Crystal & Space group & Theory & f → unoccupied band transition energy within Hubbard-I [eV] \\
\hline
UCoSb2 & P4/nmm, tetragonal & PBEsol & 0.0 \\
Pr2O2Te & I4/mmm & PBEsol & 4.9 \\
EuCd2As2 & P-3m1, trigonal & PBEsol & 1.5 \\
EuMg2N2 & P-3m1, trigonal & PBEsol & 0.6 \\
NpPd5Al2 & I4/mmm & PBEsol & 0.6 \\
LaGd2Al4 & Immm, orthorhombic & PBEsol & 7.6 \\
BaEuO2 & P4/nmm, tetragonal & PBEsol & 1.2 \\
UZrB24 & R-3m, rhombohedral & PBEsol & 3.2 \\